The band of the Si-O stretch of OH bonded to Si (mixed with the bend of OH bonded to Si; Si-O stretch of O bonded to Hf and Si; the higher in wavenumber of 2 such; 2 modes per cell) at the reacting site before the step O-H* + (O)2Hf(C5H5)(NMe2)* → (O)3Hf(C5H5)* + HNMe2 (earlier: HfCp(NMe2)3 binds at O-H and loses NMe2 as HNMe2, then the grafted group loses NMe2 as HNMe2 to another O-H) on SiO2 (amorphous, surface OH: 4.1 nm⁻²) (A_cell = 1.5 nm²) was studied in r2SCAN+rVV10 (remark: one small patch, and a learned potential made the glass), where its mean length of the stretching bonds equals 1.602 Å, its Cartesian force constant between the bond's two atoms (along the bond) equals 30.7 eV/Å² and its share of the named motion in the band equals 36 %.